{"formula": "rutile (titanium dioxide)", "case": "Mg_Ti-Al_Ti associate, charge 0, spin 1/2, about C1 symmetry, nucleus: Ti with 6 O at 1.79 to 2.23 Å, 2.23 Å from the atom with the most spin", "xc": "r2SCAN on HSE06 geometries", "remark": "a lower, rearranged state exists", "⁴⁷Ti quadrupolar coupling constant [MHz]": -45.4, "spin density integrated over the atom's Voronoi cell [electrons]": -0.006}